First-principles data

According to PBEsol, InSnSb (P3m1) has a volume of 28.5 Å³ per atom.

At the SOGGA11 level, a neutral Ir vacancy in W2IrCo (P4/mmm) (32-atom cell, from the pure elements) (remark: doubtful: it includes the strain energy of another functional's geometry) shows a defect formation energy of 3.19 eV.

According to PBEsol, the (11-20) surface of Zr2WVC4 (R3m) (6.3 Å film) has a work function of 3.72 eV.

At the rVV10 level, the V_N× defect in HgC4N2H4Br2 (C2/m) (26-atom cell) shows a net spin moment of the cell of 1 μB and a largest spin moment on one atom of 0.105 μB.

According to SOGGA11, TlHgInCl6 (P312) (remark: doubtful: it relaxed to a cell whose proportions differ from the given one's by over 8%) has an energy of formation of -0.94 eV per atom.

According to PBEsol, the Pb_Bi defect in Cs2InBiI6 (R-3) (1 in 4) (remark: doubtful) has a substitution energy of -0.34 eV.

According to LAK, In2Ga2Al3N7 (Cm) has a theoretical widest gap near the Fermi level of 2.187 eV and a theoretical gap between filled and empty levels of 2.187 eV.

At the r2SCAN level, ordered CsMgZn3As1.5P1.5 (C2) shows a density of 4.586 g/cm³, a mean distance to the nearest neighbour of 2.616 Å, a lattice constant a of 8.275 Å, a lattice constant b of 21.19 Å, a lattice constant c of 5.914 Å and a β of the conventional cell of 134.3 °.

At the r2SCAN+rVV10 level, TiV3 (Cmcm) shows a density of states within about 0.2 eV of the Fermi level of 1.539 states/eV per atom.

At the HSE06 level, a thin film exposing the (10-11) face of Au3SnBi3 (about 14 Å thick (on the ordered crystal's own axes), with Pb for the outermost Bi) shows a density of states within about 0.2 eV of the Fermi level of 0.341 states/eV per atom.

At the AM05 level, Mn substituting for Fe (4-fold site) in UFe2P2 (P4/nmm) (25% Mn) (remark: doubtful: the average over energy may be far from the value at the Fermi level itself, and can even change the other way) shows a density of states within about 0.4 eV of the Fermi level of 1.082 states/eV per atom.

At the PBEsol level, the Ga_Si defect in ordered Ge0.75Si0.25C (Pm) (1 in 4) shows a density of states within about 0.4 eV of the Fermi level of 0.236 states/eV per atom.